Computed values

Compound & Symmetry & Case & Theory & Result \\
\hline
InAgAuPd & No. 119 & - & r2SCAN meta-GGA & cell parameter a 4.237 angstrom; unit cell dimension c 7.751 angstrom \\
Sn$_2$ZnPt$_9$ & No. 123 & Pb-on-Sn substitution, 1 in 8 & r2SCAN meta-GGA & cell parameter a 3.986 angstrom; unit cell dimension c 11.97 angstrom; mean distance between the dopant and its 12 nearest neighbours 2.884 angstrom; change in average atomic volume 0.469 % \\
ReKBr$_6$ & No. 148 & Ru-on-Re substitution, 1 in 4 & r2SCAN meta-GGA & cell parameter a 6.965 angstrom; unit cell dimension c 18.83 angstrom; mean distance between the dopant and its 6 nearest neighbours 2.473 angstrom; change in average atomic volume -1.313 % \\
Mo$_6$WNb$_2$ & No. 12 & - & r2SCAN meta-GGA & cell parameter a 13.12 angstrom; unit cell dimension b 4.491 angstrom; unit cell dimension c 5.285 angstrom; volumetric mass density 10.82 g cm⁻³; average distance from each atom to its closest neighbor 2.739 angstrom; conventional unit cell angle β 111.4 ° \\
Mg2SiO4 & Fd-3m & H substituting for O, 1 in 32 & HSE06 hybrid DFT & cell parameter a 8.096 angstrom; mean dopant–nearest-neighbour distance 1.495 angstrom; change in average atomic volume 1.345 % \\
Ta$_{10}$Ge$_7$ & No. 162 & Sn-on-Ge substitution (6-fold site), 1 in 14 & r2SCAN meta-GGA & cell parameter a 7.774 angstrom; unit cell dimension c 5.442 angstrom; mean distance between the dopant and its 6 nearest neighbours 2.660 angstrom; change in average atomic volume 1.583 % \\
Ag$_2$BaGeSe$_4$ & No. 23 & As-on-Se substitution, 1 in 16 & r2SCAN meta-GGA & cell parameter a 7.050 angstrom; unit cell dimension b 7.351 angstrom; unit cell dimension c 8.291 angstrom; mean distance between the dopant and its 3 nearest neighbours 2.521 angstrom; change in average atomic volume -0.986 % \\
RhTi$_2$ & No. 139 & Ru-on-Rh substitution, 1 in 9 & r2SCAN meta-GGA & cell parameter a 3.054 angstrom; unit cell dimension c 9.777 angstrom; mean distance between the dopant and its 8 nearest neighbours 2.658 angstrom; change in average atomic volume -0.042 % \\